Crystal	Space group	Theory	Result
Mg2NiP2	I-4m2	r²SCAN+rVV10	enthalpy of formation -0.31 eV per atom
MgCoC	P6₃/mmc, No. 194	DFT (r2SCAN)	average volume per atom 11.4 Å3/atom
Sn₄As₂Se	R-3m, No. 166	r²SCAN+rVV10	enthalpy of formation -0.17 eV per atom
Ni2P2O7	C2/c	r²SCAN+U	calculated energy band gap 3.74 eV